At the HSE level, Al3 Co1 Ir1 Ni1(010) (Amm2) (4.1 Å film) shows a net magnetic moment of 0.26 μB per atom.